DFT results

monoclinic Li$_5$RhO$_4$ (space group C2/m, no. 12) by HSE06 hybrid DFT => largest local spin magnetic moment μ$_{spin}$ 1.503 μ_B
trigonal WInO$_4$ (space group P$\bar{3}$m1, no. 164) by HSE06 hybrid DFT => m$_e$* 1.78 m0
orthorhombic V$_2$MoO$_8$ (space group Cmm2, no. 35), -1.5% [100] uniaxial strain by evGW0@PBEsol => computed minimum direct energy gap 2.992 eV
rhombohedral SrLa$_2$SnO$_6$ (space group R3, no. 146), -1% (0001) biaxial strain by r2SCAN meta-GGA => computed minimum direct energy gap 4.559 eV
Ba2N6BrF (space group Pm) by DFT (PBEsol) => V/N 18.8 Å³/atom
orthorhombic InSb$_2$Al$_2$P$_5$ (space group C222$_1$, no. 20) by DFT (PBEsol) => heat of formation 0.03 eV atom⁻¹
tetragonal CoAu$_4$Ni$_2$Cu (space group P4mm, no. 99) by optPBE-vdW => near-Fermi-level density of states (DOS, window half-width ≈ 0.2 eV) 1.093 states/eV per atom, spin polarization around the Fermi energy -50.08 %, largest local spin magnetic moment μ$_{spin}$ 1.792 μ_B
tetragonal FePt$_2$Ni (space group P4/mmm, no. 123), shear strain of +2.25% between the [110] and [001] directions by r2SCAN meta-GGA => computed electronic band gap 0.00 eV
cubic WGaI$_6$ (space group F$\bar{4}$3m, no. 216) by r2SCAN meta-GGA => computed electronic band gap 0.00 eV
2H-InAs, +3% [0001] uniaxial strain by r2SCAN meta-GGA => mean ε$_{trans}$ -0.545 %
Rb2SnSeTe (space group P21/m) by r2SCAN50 => n(589 nm) 2.263, imaginary refractive index (589 nm) 0.000, n(193 nm) 2.177, imaginary refractive index (193 nm) 1.026
hexagonal TaMo$_2$ (space group P6$_3$/mmc, no. 194) by vdW-DF3-opt1 => computed electronic band gap 0.00 eV